Ti4PtN2 in Cmcm, no. 63 by r2SCAN => orbital-resolved DOS at EF for Ti 3d (eV⁻¹ per Ti atom) 0.76, orbital-resolved DOS at EF for Pt 5d (eV⁻¹ per Pt atom) 0.40, orbital-resolved DOS at EF for N 2p (eV⁻¹ per N atom) 0.067
LaPd2Sb in R-3m, no. 166 by r2SCAN => orbital-resolved DOS at EF for La 5d (eV⁻¹ per La atom) 0.61, orbital-resolved DOS at EF for La 4f (eV⁻¹ per La atom) 0.056, orbital-resolved DOS at EF for Pd 4d (eV⁻¹ per Pd atom) 0.14, orbital-resolved DOS at EF for Sb 5s (eV⁻¹ per Sb atom) 0.027, orbital-resolved DOS at EF for Sb 5p (eV⁻¹ per Sb atom) 0.21
VRu4Ga3 in I4/mmm by r2SCAN => orbital-resolved DOS at EF for V 3d (eV⁻¹ per V atom) 0.41, orbital-resolved DOS at EF for Ru 4d (eV⁻¹ per Ru atom) 1.04, orbital-resolved DOS at EF for Ga 4s (eV⁻¹ per Ga atom) 0.023, orbital-resolved DOS at EF for Ga 4p (eV⁻¹ per Ga atom) 0.13
Zr3Ni4 in R-3, no. 148 by r2SCAN => orbital-resolved DOS at EF for Zr 4d (eV⁻¹ per Zr atom) 0.62, orbital-resolved DOS at EF for Ni 3d (eV⁻¹ per Ni atom) 0.29
Mg2Ag4Sn in Immm, no. 71 by r2SCAN => orbital-resolved DOS at EF for Ag 4d (eV⁻¹ per Ag atom) 0.037, orbital-resolved DOS at EF for Sn 5s (eV⁻¹ per Sn atom) 0.058, orbital-resolved DOS at EF for Sn 5p (eV⁻¹ per Sn atom) 0.58
Zr2IrAl3 in P63/mmc, no. 194 by r2SCAN => orbital-resolved DOS at EF for Zr 4d (eV⁻¹ per Zr atom) 0.89, orbital-resolved DOS at EF for Ir 5d (eV⁻¹ per Ir atom) 0.58, orbital-resolved DOS at EF for Al 3p (eV⁻¹ per Al atom) 0.18
PdPtGa in Pnma, no. 62 by r2SCAN => orbital-resolved DOS at EF for Pd 4d (eV⁻¹ per Pd atom) 0.35, orbital-resolved DOS at EF for Pt 5d (eV⁻¹ per Pt atom) 0.35, orbital-resolved DOS at EF for Ga 4s (eV⁻¹ per Ga atom) 0.076, orbital-resolved DOS at EF for Ga 4p (eV⁻¹ per Ga atom) 0.33
PdPtIn2 in P4/mmm, no. 123 by r2SCAN => orbital-resolved DOS at EF for Pd 4d (eV⁻¹ per Pd atom) 0.20, orbital-resolved DOS at EF for Pt 5d (eV⁻¹ per Pt atom) 0.26, orbital-resolved DOS at EF for In 5s (eV⁻¹ per In atom) 0.084, orbital-resolved DOS at EF for In 5p (eV⁻¹ per In atom) 0.26
Sr2Pt2Bi3 in C2/m, no. 12 by r2SCAN+rVV10 => orbital-resolved DOS at EF for Sr 4d (eV⁻¹ per Sr atom) 0.52, orbital-resolved DOS at EF for Pt 5d (eV⁻¹ per Pt atom) 0.33, orbital-resolved DOS at EF for Bi 6s (eV⁻¹ per Bi atom) 0.049, orbital-resolved DOS at EF for Bi 6p (eV⁻¹ per Bi atom) 0.51
Ta2ZnAl in Amm2, no. 38 by r2SCAN => orbital-resolved DOS at EF for Ta 5d (eV⁻¹ per Ta atom) 0.74, orbital-resolved DOS at EF for Zn 3d (eV⁻¹ per Zn atom) 0.015, orbital-resolved DOS at EF for Al 3p (eV⁻¹ per Al atom) 0.15
Ta2CoB2 in Immm by r2SCAN => orbital-resolved DOS at EF for Ta 5d (eV⁻¹ per Ta atom) 0.41, orbital-resolved DOS at EF for Co 3d (eV⁻¹ per Co atom) 0.86, orbital-resolved DOS at EF for B 2p (eV⁻¹ per B atom) 0.087
Y2HfNiCu2Al3 in Amm2, no. 38 by r2SCAN => orbital-resolved DOS at EF for Y 4d (eV⁻¹ per Y atom) 0.94, orbital-resolved DOS at EF for Hf 5d (eV⁻¹ per Hf atom) 1.27, orbital-resolved DOS at EF for Ni 3d (eV⁻¹ per Ni atom) 0.35, orbital-resolved DOS at EF for Cu 3d (eV⁻¹ per Cu atom) 0.14, orbital-resolved DOS at EF for Al 3p (eV⁻¹ per Al atom) 0.48